First-principles data

Formula & Space group & System & Functional & Remark & Result \\
\hline
θ-CuAl2 & I4/mcm & Nb on Cu's site & DFT (PBEsol) & not checked against measurements & trace of the relaxation volume tensor 13.9 Å^3; dE_f/dε for biaxial strain in the (001) plane, tension positive -109 meV/%; slope of defect formation energy vs. axial tensile strain, uniaxial stress in the [100] direction -36 meV/% \\
oxidation of the Ge–Ge bond in the Ge model cluster GeH(GeH$_3$)F-GeH$_3$ by aqueous H$_2$O$_2$ & - & multistep oxidation in 1 M etchant with 3 extra explicit solvent waters & PBE0-D3(BJ)/SMD//B3LYP-D4 & this method missed its lab check; ωB97M-V's barriers for Ge and SiGe are far above those from measured etch rates & ΔG‡(25 °C, largest rise from reactants or any earlier minimum) 120.4 kJ/mol; lg(k/s⁻¹) per bond from Eyring theory at 25 °C and c(etchant) = 1 mol/L -8.3 \\
KRh2As2 & I4/mmm & r2SCAN structure & DFT (PBEsol) & - & areal ballistic conductance for transport normal to the (001) plane 0.120 ×10¹⁵ S/m²; areal ballistic conductance for transport normal to the (100) plane 0.378 ×10¹⁵ S/m²; areal ballistic conductance for transport normal to the (110) plane 0.364 ×10¹⁵ S/m²; areal ballistic conductance for transport normal to the (101) plane 0.365 ×10¹⁵ S/m²; areal ballistic conductance for transport normal to the (111) plane 0.358 ×10¹⁵ S/m² \\
splitting of Si(OSiH$_3$)$_2$(CH$_3$)–OSiH$_3$ (a cluster mimicking low-k organosilica) at the Si–O bond by H$_3$PO$_4$ under aqueous conditions & - & associative attack at 1 molar etchant, with 3 more water molecules included explicitly & PBE0-D3(BJ)/SMD//B3LYP-D4 & this method missed its lab check & free energy of the pre-reaction complex with respect to the isolated reactants at 25 °C 24.0 kJ/mol; relative Gibbs energy of the intermediate adduct (25 °C, separated reactants taken as zero) 87.6 kJ/mol; G(TS2) − G(separated reactants) for Si–O bond breaking with H transfer at 25 °C 87.5 kJ/mol; ΔG$_{PC}$ relative to isolated reactants (T = 25 °C) 17.3 kJ/mol \\
gaseous GeBr2 & - & name: dibromogermylene & binary-encounter-Bethe (BEB) theory on Hartree-Fock orbitals with an ωB97M-V threshold & not checked against measurements & ⟨σ$_{ion}$ v⟩ for Maxwellian electrons at kT_e = 2 eV 4e-16 m³/s; ⟨σ$_{ion}$ v⟩ for Maxwellian electrons at kT_e = 3 eV 3.3e-15 m³/s; ⟨σ$_{ion}$ v⟩ for Maxwellian electrons at kT_e = 5 eV 2e-14 m³/s; ⟨σ$_{ion}$ v⟩ for Maxwellian electrons at kT_e = 10 eV 9.6e-14 m³/s \\
Cu & Fm-3m & free-standing 0.75 nm diameter [100] nanowire, 14 atoms per repeat & DFT (r2SCAN) & - & average relaxation-induced bond strain with respect to the ideal as-cut geometry -2.0 %; greatest width of the nanowire between atomic centres 6.2 angstrom \\
RuAl & Pm$\bar{3}$m, No. 221 & substitutional Mg on the Al sublattice at an anti-phase boundary on (112), displacement vector 1/2[11$\bar{1}$], after lateral displacement from the ideal structure & PBEsol on r2SCAN geometries & not checked against measurements & segregation energy at the site closest to the fault plane (negative = bound) -0.518 eV \\
gas-phase reaction IrCp(CO)(py) → IrCp(py) + CO & - & py: pyridine & a collision-limit estimate on CCSD(T)//PBE0-D3(BJ) & not checked against measurements & log10(k∞,max/s⁻¹) at 200 °C 5.9; log10(k∞,max/s⁻¹) at 300 °C 7.9; log10(k∞,max/s⁻¹) at 400 °C 9.2 \\